Computed values

monoclinic zirconia (P2₁/c), O self-interstitial (Oᵢ), charge 0, on the O site with 3 Zr at 2.05 to 2.16 Å, atom: Zr with 8 O at 2.09 to 2.31 Å, 2.2 Å from the defect by HSE06 ΔSCF on r²SCAN geometries (remark: such values missed their lab check, which had only other elements) → core-level Zr 3d binding-energy shift (relative to the perfect crystal) 0.26 eV